Simulation summary

Mo(110)-(2×1)-O (θ = 1/2, 3-fold hollow sites), surface Mo atom (bonded to 2 O and 10 Mo, and to Cl of the adsorbate; 1.1 Å below the adsorbate-free surface's top heavy atom) beside intact adsorbed HfCp2Cl2, adsorbed at an areal density of 0.89/nm² by RPBE ΔSCF on r²SCAN+rVV10 geometries (remark: its lab check passed, but had no case like this) => Mo 3d5/2 binding energy (referenced to the Fermi level, calibrated to one measured line) 228.27 eV, binding energy offset of the molybdenum 3d5/2 photoemission peak from the substrate's own peak 0.38 eV
an O vacancy with added F near the interface of amorphous ZrO2 on amorphous Al2O3, 0.1 Å into the amorphous Al2O3 from interface 1 by TASK (remark: one site in one model; shallow levels aren't counted) => stable charge state at the a-ZrO₂ VBM 1 e, stable charge state with the Fermi level at the conduction band minimum of a-ZrO₂ 0.00 e
a-Ta₃N₅, reaction Ta-N + H2 → Ta-H + H-N of one molecule with one Ta-N bond, reaction at one typical 2.01 Å bond, where the attacked Ta has 6 N ligands and the departing N binds 4 Ta at 87°, 94° and 152° to that bond by PBE0-D3(BJ) on r²SCAN+rVV10 geometries (remark: the same calculation in r2SCAN+rVV10 missed its lab check on reaction energies; a learned potential made the glass; other bonds change too; the search is unsure in glasses with a metal; the attacked bond doesn't fully break) => energy of the product minus that of the free molecule plus the empty glass 0.91 eV
CH₃CH₂CH₂* → CH₃CHCH₂* + H* on Hf/N-terminated HfN(100) by optB88-vdW//rev-vdW-DF2 (remark: the same calculation in rev-vdW-DF2 missed its lab check) => activation energy from the adsorbed reactant 0.98 eV